First-principles data

DFT-r2SCAN gives the (10-12) surface of Sc2WRe3 [P63/mmc] a surface energy γ of 2.83 J/m^2.
r2SCAN+rVV10 gives Bi4Se2S [R-3m] a mean atomic volume of 29.9 A^3/atom.
DFT-r2SCAN predicts that kesterite Ag2ZnSiS4 has a bulk modulus B0 of 68 GPa.
the study of a defect (r2SCAN+rVV10, against HSE06's band edges) gives a Zn_Ga center in AgGa2O3(OH) [No. 31] a defect formation energy at mid-gap under the most favorable growth conditions of 0.78 eV.